## PdPtZnTe6 [P312]
MACE-MPA-0 (machine-learned potential) results
formation enthalpy: -0.3 eV atom⁻¹

## BaAg4Se3 [Cmcm]
DFT-PBEsol results
formation enthalpy: -0.6 eV atom⁻¹

## Cs3InBr6 [Fm-3m]
DFT-PBEsol results
formation enthalpy: -1.5 eV atom⁻¹

## TaAu$_5$ [Cmmm]
DFT (LDA) results
remark: doubtful: it includes the strain energy of another functional's geometry
formation enthalpy: 0.0 eV atom⁻¹

## Ti3MoSe8 [P-3m1]
MACE-MPA-0 (machine-learned potential) results
remark: doubtful: it includes the strain energy of another functional's geometry
formation enthalpy: -0.9 eV atom⁻¹

## Ru$_5$Pt$_2$Ni [R$\bar{3}$m]
SCAN+rVV10 results
remark: doubtful: it includes the strain energy of another functional's geometry
formation enthalpy: 0.4 eV atom⁻¹

## KNaTa$_2$O$_6$ [Amm2]
vdW-DF-C09 results
remark: doubtful: it includes the strain energy of another functional's geometry
formation enthalpy: -3.0 eV atom⁻¹

## Zn$_3$Hg$_2$S$_4$Se [I$\bar{4}$m2]
SevenNet-l3i5+D3(BJ) (machine-learned potential) results
formation enthalpy: -0.6 eV atom⁻¹

## NiAg$_2$Mn$_2$O$_6$ [R3]
AM05 results
remark: doubtful: it includes the strain energy of another functional's geometry
formation enthalpy: -1.1 eV atom⁻¹

## Ru2NiCu5 [P3m1]
vdW-DF-C09 results
remark: doubtful: it includes the strain energy of another functional's geometry
formation enthalpy: 0.2 eV atom⁻¹

## Sr$_2$OPo [P4/nmm]
DFT-PBEsol results
formation enthalpy: -2.2 eV atom⁻¹

## MoNbCo$_2$Si$_4$ [P$\bar{4}$m2]
RPA@r2SCAN results
formation enthalpy: -0.2 eV atom⁻¹

## Pb2LaNbO6 [C2/m]
SevenNet-l3i5+D3(BJ) (machine-learned potential) results
formation enthalpy: -2.2 eV atom⁻¹

## Ti$_2$SiMoC$_4$ [P3m1]
hybrid DFT (HSE06) results
remark: doubtful: it includes the strain energy of another functional's geometry
formation enthalpy: 0.0 eV atom⁻¹

## CS$_2$ [P4$_2$/mnm]
PET-OMat-S+D3(BJ) (machine-learned potential) results
formation enthalpy: 0.2 eV atom⁻¹

## MoPt$_5$ [P$\bar{6}$2m]
MACE-MPA-0 (machine-learned potential) results
formation enthalpy: -0.2 eV atom⁻¹

## ZrRuIr$_2$ [P4/mmm]
DFT (r2SCAN) results
formation enthalpy: -0.6 eV atom⁻¹

## Sn4SiS4Se6 [P3m1]
rev-vdW-DF2 results
formation enthalpy: -0.4 eV atom⁻¹

## Sr2Pt6Si [C2/m]
PET-OMat-S (machine-learned potential) results
formation enthalpy: -0.7 eV atom⁻¹

## Fe$_3$CoPt$_2$Ni$_2$ [Pmmm]
optPBE-vdW results
remark: doubtful: it includes the strain energy of another functional's geometry
formation enthalpy: -0.1 eV atom⁻¹

## Sn2ZnO2Cl2 [C2/m]
DFT (r2SCAN) results
formation enthalpy: -1.4 eV atom⁻¹

## C16H10CdN4S4 [C2]
rVV10 results
formation enthalpy: 0.0 eV atom⁻¹

## Mo3Rh4Ni [Cmm2]
OFR2 results
formation enthalpy: -0.1 eV atom⁻¹

## CsAuTe [Cmcm]
MACE-MPA-0 (machine-learned potential) results
formation enthalpy: -0.7 eV atom⁻¹